Ta in Im-3m, interstitial Br, most stable site, Br next to 6 Ta / r²SCAN / Br vibrational energy ħω (lowest of three modes, frozen host lattice): 28 meV / Br vibrational energy ħω (middle of three modes, frozen host lattice): 28 meV / highest vibrational mode energy ħω of Br (host atoms fixed): 43 meV